{"compound": "adsorbate-free Pd (111) facet", "system": "O atom (bonded to 3 Pd of the surface) of reacted O3 (split into O2 (on Pd) and O (on Pd)), adsorbed at a surface density of 0.95 × 10¹⁴ per cm²", "method": "RPBE ΔSCF on r²SCAN+rVV10 geometries", "remark": "other products may be lower", "O 1s core-level binding energy relative to E_F (calibrated against one experimental peak) [eV]": 529.57}
{"compound": "bixbyite diindium trioxide", "system": "Ru_{In}, 6-fold O-coordinated In site, mean distance 2.18 Å, total magnetic moment 2 μB for q = +1 and 1 μB for q = 0", "method": "HSE", "charge-state transition level (+/0) referenced to the VBM [eV]": 2.47, "charge-state transition level (+/0) under the CBM [eV]": 0.14}
{"compound": "gas-phase oxidative addition of NH₃ to the rhodium complex Rh(hfac)(CO)₂, yielding RhH(hfac)(NH₂)(CO)₂", "system": "hfac: hexafluoroacetylacetonate", "method": "transition-state theory with Eckart tunneling on ωB97M-V//ωB97X-D3(BJ)", "remark": "this method missed its lab check on rates; may be far slower at low pressure", "common logarithm of the limiting high-pressure reaction probability per collision at 100 °C": -27.2, "common logarithm of the limiting high-pressure reaction probability per collision at 200 °C": -22.4, "common logarithm of the limiting high-pressure reaction probability per collision at 300 °C": -19.2, "common logarithm of the limiting high-pressure reaction probability per collision at 400 °C": -16.9}
{"compound": "4H-SiC with SiO₂ films on its polar faces", "system": "C atom (bonded to 2 H at 1.08 to 1.09 Å and 2 Si at 1.95 to 1.98 Å; bonded to the added H; 0.7 Å into the amorphous SiO2 from the interface at the Si face (0001) of 4H-SiC) at interstitial H (charge 0; spin moment 1 μB; 1.2 Å into the amorphous SiO2 from the interface at the Si face (0001) of 4H-SiC) in a stack", "method": "PBEsol ΔSCF on HSE06 geometries", "remark": "atoms' shifts narrowly missed their lab check; one small model of the interface; includes this model's interface dipole", "C 1s initial-state shift with respect to the average binding energy in the interior of the 4H-SiC without the defect [eV]": -0.17, "core-hole screening component of the carbon 1s XPS shift from the mean peak position inside the 4H-SiC without the defect [eV]": 0.32}
{"compound": "cubic BN (boron nitride)", "space_group": "F4̄3m", "system": "Feᵢ, q = +2", "method": "PBEsol (partly with r²SCAN force constants) + T-matrix", "remark": "not checked against measurements; the defect's scattering is probably a little low; a charged defect's resonance can depend on the cell's size; from a small supercell, whose images affect the defect strongly; rough, as an atom is too loosely held to be harmonic", "lowest resonance frequency of phonon scattering from scattering phase shifts, sharp and broad resonances alike [THz]": 2.0}
{"compound": "Mn substituting for Si at the coincidence interface of C54 TiSi2(001) with Ti-terminated TiN(111)", "system": "substituting for Si 1.1 Å from the interface plane, one solute atom per 1.38 nm², matched at 7:19 surface cells, rotated by 4.2°, TiN strained by -3.1% and -3.6%, with a the shortest axis and c the longest", "method": "r²SCAN", "remark": "not checked against measurements; an idealized interface, with no sites tried inside the TiN; may depend strongly on the coverage; the host has moments that may be an artifact; the interface was relaxed in a higher electronic state", "bulk-to-segregation-site energy difference for the solute, substitutional in bulk TiSi₂ as reference (negative = exothermic segregation) [eV]": -0.88}
{"compound": "tetragonal AlInP₂", "space_group": "P4̄m2", "system": "Re_{In}", "method": "HSE", "nearest-neighbour Re–P distance, charge state +2 [Å]": 2.31, "Re dopant offset from the lattice site at q = +2 [Å]": 0.02, "nearest-neighbour Re–P distance, charge state +1 [Å]": 2.32, "Re dopant offset from the lattice site at q = +1 [Å]": 0.01, "nearest-neighbour Re–P distance, charge state 0 [Å]": 2.31, "Re dopant offset from the lattice site at q = 0 [Å]": 0.02}
{"compound": "θ-aluminum(III) oxide", "system": "Mg_{Al}, 6-fold O-coordinated Al site, mean distance 1.93 Å, total magnetic moment 1 μB for q = 0 and 0 μB for q = -1", "method": "HSE", "ΔQ (0/-1) [amu^½ Å]": 1.55, "maximum ionic displacement between the 0 and -1 charge states [Å]": 0.17}
{"compound": "Ge(100)-(2×1), with one H on each dimer atom", "system": "etch step (*Ge)2(*GeH)GeBr + H2O(g) → (*Ge)2GeBr(OH) + *GeH2 (H2O breaking the Ge-Ge dimer bond), 1.28 nm² cell", "method": "r²SCAN+rVV10", "Δμ_z per cell (TS − initial surface, z pointing out of the surface) [e Å]": 0.36, "Hirshfeld partial charge on the reacting oxygen in the transition state [e]": -0.18, "Hirshfeld partial charge on the reacting hydrogen in the transition state [e]": 0.09, "μ_⊥(products adsorbed) − μ_⊥(initial surface) per cell, positive toward the vacuum [e Å]": 0.15}
{"compound": "amorphous SiO2 with 4.1 OH per nm²", "system": "F atom (in a molecule with no bond to the surface; bonded to Si; accepting an H bond from O) of intact adsorbed SiMe3F, coverage 0.69 per nm²", "method": "r²SCAN ΔSCF on r²SCAN+rVV10 geometries", "remark": "its lab check passed, but had no case like this; one small patch, and a learned potential made the glass; the surface is metastable, as it has a lower form", "BE(F 1s) relative to E_vac of the surface prior to adsorption (single-line experimental calibration) [eV]": 691.70}
{"compound": "amorphous InGaZnO_x (In/Ga/Zn molar ratio 1/4/1)", "system": "O atom (of a hydroxyl; neighbours Ga at 1.97 Å (which has 4 O), Ga at 2.04 Å (4 O), Zn at 2.09 Å (4 O); H at 1.002 Å; 1.0 Å from the defect) at interstitial H (charge -1; as a hydroxyl; nearest metals Ga at 2.3 Å, Zn at 2.6 Å, Ga at 2.6 Å, In at 2.8 Å and Zn at 2.9 Å)", "method": "HSE06 on r²SCAN geometries", "remark": "such values missed their lab check; a learned potential made the glass; metals trap two of the electrons, and in HSE06 such forms are almost never as stable as charge +1; includes a lasting rearrangement of the glass", "oxygen-17 quadrupolar coupling C_Q [MHz]": -4.38, "electric-field-gradient (EFG) asymmetry η": 0.80}
{"compound": "adsorbate-free GaAs(110)", "system": "reaction Zn (adatom) + Ga (top layer) → Zn (top layer) + Ga (adatom) (incorporation of an adatom), 1.35 nm² simulation cell", "method": "r²SCAN+rVV10", "q_Bader(Zn adatom) [e]": 0.25, "q_Bader(Zn, top layer) [e]": 0.56}
{"compound": "a-InZnO (In:Zn = 1:3)", "system": "O atom (bonded to 3 Zn; to 4 Zn without the defect; 1.66 Å from the defect) at interstitial H (charge +1; as a hydroxyl; nearest metals Zn at 2.3 Å, Zn at 2.5 Å, In at 2.6 Å, In at 2.9 Å and Zn at 2.9 Å)", "method": "r²SCAN", "remark": "not checked against measurements; a learned potential made the glass; includes a lasting rearrangement of the glass; without the cell's charged background, about 0.2 eV higher per unit of positive charge; with the core hole its sign may differ", "initial-state contribution to the O 1s binding energy shift from the average over O atoms in the defect-free film [eV]": -0.27, "ΔE_B(O 1s, initial state) with respect to the same site in the defect-free cell [eV]": 0.00}
{"compound": "4H-carborundum", "system": "Pt_{Si}, 4H polytype, charge +1, spin 1/2, on the hexagonal site of Si, about Cs symmetry, nucleus: C with 4 Si at 1.87 to 1.89 Å, 4.77 Å from the atom with the most spin, mean of 2 alike", "method": "HSE", "isotropic HFCC for ¹³C [MHz]": 12.6, "anisotropic ¹³C HFC A_aniso (A∥ = A_iso + 2A_aniso) [MHz]": 1.90, "spin-up minus spin-down electron count in the atom's Voronoi cell [electrons]": 0.019, "s-projected spin magnetization within the atom's PAW sphere [electrons]": 0.002, "PAW-sphere p spin population of the atom [electrons]": 0.010}
{"compound": "monoclinic HfO2", "space_group": "P21/c", "system": "N on O's site next to Nb on Hf's site, charge +1, spin 1/2, on the O site with 3 Hf at a mean 2.08 Å, about C1 symmetry, nucleus: O with 3 Hf at 2.17 to 2.27 Å and 1 Nb at 2.20 Å, 2.85 Å from the atom with the most spin", "method": "PBEsol on HSE06 geometries", "remark": "this charge is never the stable one", "¹⁷O A_iso [MHz]": -5.64, "anisotropic part b of the ¹⁷O hyperfine interaction (A∥ = a_iso + 2b) [MHz]": -4.39, "C_Q(¹⁷O) [MHz]": -1.63, "spin-up minus spin-down electron count in the atom's Voronoi cell [electrons]": 0.027}
{"compound": "2H-tungsten(IV) selenide", "system": "V_{Se}, spin state with total moment 0 μB for defect charge 0 and 1 μB for defect charge -1", "method": "HSE", "remark": "such energies were too low in their lab check", "classical (Franck-Condon) emission energy for radiative electron capture at charge 0 [eV]": 0.19, "optical ionization energy (vertical) for electron detrapping from charge -1 [eV]": 0.42, "vertical emission energy for radiative capture of a hole by the defect in charge state -1 [eV]": 1.02, "vertical optical transition energy for hole ionization at q = 0 [eV]": 1.25}
{"compound": "amorphous SiO₂ with an orthorhombic Hf₀.₅Zr₀.₅O₂(100) overlayer", "system": "O atom (bonded to 2 Hf at 2.08 to 2.22 Å and 1 Zr at 2.11 Å; 4.0 Å from the defect's centre; 4.6 Å into the orthorhombic Hf0.5Zr0.5O2 from the interface) at interstitial H (charge -1; 4.2 Å into the orthorhombic Hf0.5Zr0.5O2 from the interface) in a stack", "method": "HSE06 ΔSCF", "remark": "atoms' shifts narrowly missed their lab check; one small model of the interface; the alloy is an ordered stand-in", "E_B(O 1s, with defect) − E_B(O 1s, same atom without defect) [eV]": -0.21}
{"compound": "O vacancy with added N near the interface of orthorhombic Hf₀.₅Zr₀.₅O₂(100) on amorphous Al₂O₃", "system": "0.0 Å from interface 1 on the amorphous Al₂O₃ side", "method": "TASK", "remark": "one site in one model; one charge is only metastable; the glass itself may hold the carrier; includes a wider rearrangement of the stack; its depth differs with its charge; the same calculation in HSE06 missed its lab check", "E_t − E_V (+5/+4, o-Hf₀.₅Zr₀.₅O₂) [eV]": 0.28}
{"compound": "hydrogen transfer from CH₃N* to the Sc/Si-terminated ScSi(010) surface (c < a < b axis convention) to give CH₂N* and H*", "method": "optB88-vdW//rev-vdW-DF2", "remark": "the same calculation in rev-vdW-DF2 missed its lab check", "activation energy from the adsorbed reactant [eV]": 0.71}
{"compound": "Ga7AlAs8", "space_group": "F-43m", "system": "interstitial Pt, an ordered alloy", "method": "DD-RSH-CAM", "remark": "this charge state isn't settled", "nearest-neighbour Pt–As distance, charge state +2 [Å]": 2.44, "nearest-neighbour Pt–As distance, charge state +1 [Å]": 2.47}
{"compound": "the reaction AlH(CH3)2* → Al(CH3)2* + H* on Al/Ni-terminated NiAl(110) precovered with 3.2 CH2CHCH2 per nm²", "system": "0.94 nm² cell", "method": "optB88-vdW//rev-vdW-DF2", "remark": "this method puts whole depositions too far uphill; the layer rearranges into a lower form than its reference", "Δ_rE for separately adsorbed species [eV]": 0.03}
{"compound": "wurtzite aluminium nitride", "space_group": "P6₃mc", "system": "Zn_{Al}-Zr_{Al}, charge +1, spin 1/2, about Cs symmetry, nucleus: Al with 4 N at 1.87 to 1.90 Å, 1.9 Å from the atom with the most spin", "method": "DD-PBE0 on HSE06 geometries", "remark": "the isotropic part lacks core polarization", "²⁷Al isotropic hyperfine coupling constant [MHz]": -24.2, "²⁷Al anisotropic hyperfine constant b (A∥ = a + 2b) [MHz]": 1.06}
{"compound": "silicon-rich hydrogenated amorphous silicon nitride (SiN:H) with 13% H (modelled as Si52N56H16)", "system": "reaction Si-Si + NH3 → Si-NH2 + H-Si of one molecule with one Si-Si bond, at one 2.34 Å bond picked as typical, with the attacked Si bonded to 3 N and 1 Si, and the leaving Si to 2 N and 2 Si at angles of 98°, 118° and 121° to the bond", "method": "r²SCAN+rVV10", "remark": "barely checked against measurements; the glass is a bond-switching model; other bonds change too; probably about 0.2 eV too low, to judge by coupled cluster on molecules; leaves out any barrier to the bond's final parting", "E_TS (vs. free gas + empty glass) [eV]": 2.38}
{"compound": "amorphous InGaZnO_x (In/Ga/Zn molar ratio 1/1/4)", "system": "Zn atom (bonded to 4 O; to 5 O without the defect; 2.48 Å from the defect) at an O vacancy (charge +2; the missing O was bonded to 1 Ga and 3 Zn; nearest metals Ga at 1.8 Å, Zn at 2.0 Å, Zn at 2.3 Å, Zn at 2.5 Å and Ga at 2.9 Å)", "method": "r²SCAN", "remark": "such values missed their lab check; a learned potential made the glass; the sign means little, as η is near 1", "nuclear quadrupole coupling constant C_Q of ⁶⁷Zn [MHz]": -22.7, "electric-field-gradient (EFG) asymmetry η": 1}